Simulation summary

| Crystal | Symmetry | Case | Method | Remark | Result |
|---|---|---|---|---|---|
| Ba2CuTeO6 | C2/m | neutral Te vacancy (site 1 of 2), 40-atom cell | PBEsol+DMFT | - | largest persistent d-electron local moment in the paramagnet 0.920 Bohr magnetons; maximum equal-time d-shell moment 0.970 Bohr magnetons |
| Ti3In2 | - | film, in (10-11) orientation,, ~8 Å slab cut parallel to {411} of the cubic parent structure, with Tl occupying the outermost In sites | PBEsol+DMFT | - | largest persistent d-electron local moment in the paramagnet 0.627 Bohr magnetons; maximum equal-time d-shell moment 1.765 Bohr magnetons; quasiparticle mass enhancement factor m*/mb 1.467 |
| IrPt4Ni5 | P4/mmm | Pd substituting for Pt (site 2 of 2), 12.5% Pd | PBEsol+DMFT | - | largest persistent d-electron local moment in the paramagnet 0.337 Bohr magnetons; maximum equal-time d-shell moment 1.075 Bohr magnetons |
| VHfTaC3 | #156 | - | PBEsol+DMFT | - | largest persistent d-electron local moment in the paramagnet 0.153 Bohr magnetons; maximum equal-time d-shell moment 1.758 Bohr magnetons |
| TaNbPt4 | Cmmm | - | PBEsol+DMFT | - | largest persistent d-electron local moment in the paramagnet 0.102 Bohr magnetons; maximum equal-time d-shell moment 1.682 Bohr magnetons; quasiparticle mass enhancement factor m*/mb 1.036 |
| Y3MnAlPS6 | #1 | close dopant pair | PBEsol+DMFT | not the ground state | largest persistent d-electron local moment in the paramagnet 4.098 Bohr magnetons; maximum equal-time d-shell moment 4.208 Bohr magnetons |
| Fe4Pt | #87 | substitutional Ga impurity at the Pt site (Ga(Pt)), sublattice concentration 1/5 | PBEsol+DMFT | - | largest persistent d-electron local moment in the paramagnet 2.270 Bohr magnetons; maximum equal-time d-shell moment 2.605 Bohr magnetons |
| La2Rh3Ge | #194 | (10-10) surface plane, 9.7 Å slab | PBEsol+DMFT | - | largest persistent d-electron local moment in the paramagnet 0.077 Bohr magnetons; maximum equal-time d-shell moment 1.229 Bohr magnetons; quasiparticle mass enhancement factor m*/mb 1.089 |
| CaRuO3 | #167 | (11-20) surface plane, 5.5 Å slab | PBEsol+DMFT | - | largest persistent d-electron local moment in the paramagnet 1.044 Bohr magnetons; maximum equal-time d-shell moment 1.873 Bohr magnetons; quasiparticle mass enhancement factor m*/mb 2.063 |
| TaMo3Se7Te | #156 | neutral missing Mo atom (v(Mo)) (site 3 of 3), 36-site supercell | PBEsol+DMFT | - | largest persistent d-electron local moment in the paramagnet 0.241 Bohr magnetons; maximum equal-time d-shell moment 1.786 Bohr magnetons |
| Ta2CrFe | #225 | neutral missing Ta atom (v(Ta)), 32-site supercell | PBEsol+DMFT | - | largest persistent d-electron local moment in the paramagnet 0.372 Bohr magnetons; maximum equal-time d-shell moment 1.865 Bohr magnetons |
| HfZr2Cr2N5 | #12 | (010) surface plane, 8.9 Å slab | PBEsol+DMFT | - | largest persistent d-electron local moment in the paramagnet 3.537 Bohr magnetons; maximum equal-time d-shell moment 3.697 Bohr magnetons |
| VRuMo2O10 | #75 | - | PBEsol+DMFT | - | largest persistent d-electron local moment in the paramagnet 0.840 Bohr magnetons; maximum equal-time d-shell moment 1.587 Bohr magnetons |
| PtV2Se6 | #12 | neutral missing Se atom (Va(Se)) (next to 3 V), 27-site supercell | PBEsol+DMFT | - | largest persistent d-electron local moment in the paramagnet 1.213 Bohr magnetons; maximum equal-time d-shell moment 2.138 Bohr magnetons |
| Mg6NiO8 | #225 | - | PBEsol+DMFT | - | largest persistent d-electron local moment in the paramagnet 0.036 Bohr magnetons; maximum equal-time d-shell moment 1.172 Bohr magnetons |
| CaLaCo4 | #216 | - | PBEsol+DMFT | - | largest persistent d-electron local moment in the paramagnet 0.649 Bohr magnetons; maximum equal-time d-shell moment 1.543 Bohr magnetons |